Crystal & Symmetry & Theory & DOS(E$_F$) [per eV per atom] \\
\hline
PdCuZnAl intermetallic & P4mm & r²SCAN & 0.27 \\
Y$_4$Ru$_3$Cu intermetallic & P4/mmm & r²SCAN & 0.42 \\
Hf$_3$MnRu$_2$ intermetallic & P4/mmm & r²SCAN & 0.36 \\
Rh$_2$Pd$_3$Pt$_2$ intermetallic & P$\bar{1}$ & r²SCAN & 1.13 \\